First-principles data

r2SCAN+rVV10 shifted to the HSE06 gap predicts that Na3Sr2US6 (space group C2/m) has an onset of direct absorption at 1 per μm of 3.41 eV, a calculated onset above band gap of 0.54 eV, an onset of direct absorption at 10 per μm of 3.79 eV, a direct absorption at 589 nm of 0.00 per μm and an efficiency of an ideal solar cell 0.5 μm thick by direct absorption of 2.4 %.